Computed values

Ti4ZrN5 [C2/m] / DFT-r2SCAN / density 5.83 g/cm³ / signed distance to the hull of all other phases (positive above) 36 meV/atom / atomisation energy per atom 6.74 eV atom⁻¹ / D(EF) 0.41 per eV per atom
CoKCl3 [Pnma] / r2SCAN+U+rVV10 / maximum local magnetic moment 2.65 Bohr magnetons / saturation magnetisation μ_0M_s 0.00 T / energy change from FM to the most stable non-FM ordering -63 meV per magnetic atom